Simulation summary

We ran MACE-MPA-0 (machine-learned potential) on TiNbMo2 in C2/m and found that its heat of formation is -0.08 eV per atom.
We ran GGA-PBEsol on Sn4S2SeTe in Pm and found that its a-axis lattice constant is 4.508 Å, its lattice constant b is 4.110 Å, its unit-cell edge length c is 11.35 Å, its density ρ is 5.886 g/cm^3, its mean NN distance is 2.682 Å and its angle β between the conventional lattice vectors a and c is 90.61 °.
We ran GGA-PBEsol on Cd2MgZnS2Se2 in P3m1 (3 + 3 superlattice) and found that its me* is 0.13 m₀.
When PtPdTi2GeSi in P-4m2 (m/n superlattice, m = 2, n = 2) is calculated with r2SCAN0, the calculated band-gap energy is 2.05 eV.
When a sheet of BiSbSe2Te (two layers, parallel, Se over Te) is calculated with r2SCAN+D3(BJ), the EA is 4.63 eV.
When InKOSe in Pmm2 is calculated with GGA-PBEsol, the heat of formation is -1.07 eV per atom.
When MoWS3Se in P3m1 (1 + 1 superlattice) is calculated with GW (G₀W₀@PBE) (remark: doubtful), the calculated band-gap energy is 1.20 eV.
We ran MS2 on Sn2Ge2TeSSe2 in Pm (m/n superlattice, m = 3, n = 3) (remark: doubtful: the gap is so narrow that the bands may be inverted) and found that its hole effective mass (harmonic mean over directions) is 0.329 m₀.
When ZnCd3S2Se2 in Pm is calculated with GGA-PBE, the a-axis lattice constant is 7.281 Å, the lattice constant b is 4.202 Å, the unit-cell edge length c is 7.307 Å, the density ρ is 4.926 g/cm^3, the mean NN distance is 2.497 Å and the angle β between the conventional lattice vectors a and c is 109.6 °.
When a 2D slab of cadmium fluoride (CdF2) is calculated with PBE+D3(BJ), the a-axis lattice constant is 3.542 Å, the mean NN distance is 2.281 Å and the vertical distance between the top and bottom atoms is 2.021 Å.
When PtTiSi in F-43m is calculated with PET-OMAD-S+D3(BJ) (machine-learned potential), the atomic volume is 16.1 Å³ per atom.
We ran PET-OMat-S (machine-learned potential) on NiPtFe2 in P4/mmm and found that its bulk modulus K is 173 GPa.
When NbZrCaBaO6 in Amm2 (m/n superlattice, m = 2, n = 2) is calculated with MACE-MPA-0 (machine-learned potential), the atomic volume is 14.4 Å³ per atom.
When Cu2RbCsS4 in C2/m (m/n superlattice, m = 2, n = 2) is calculated with r2SCAN+D3(BJ) (remark: doubtful), the hole effective mass (harmonic mean over directions) is 3.589 m₀.
When PdPtAs4 in C2 (2 + 2 superlattice) is calculated with GGA-PBEsol, the atomic volume is 19.5 Å³ per atom.
We ran r²SCAN on OsRu in P-6m2 (m/n superlattice, m = 1, n = 1) and found that its ρλ along the c-axis is 4.176 10⁻¹⁶ Ω m².